We ran r²SCAN on C at the Σ5 (210)[001] symmetric tilt grain boundary in fcc Cu (most stable interstitial site, one solute atom per 0.86 nm²) (remark: this method missed its lab check) and found that its impurity segregation energy, bulk Cu interstitial site as zero (negative = exothermic segregation) is -0.82 eV.